PBEsol+DMFT predicts that CaCuO2 (space group Cmmm, #65) (+3% (010) biaxial strain) has a largest lasting magnetic moment of any d shell in the paramagnetic regime of 0.790 Bohr magnetons and a largest instantaneous d-shell magnetic moment of 0.919 Bohr magnetons.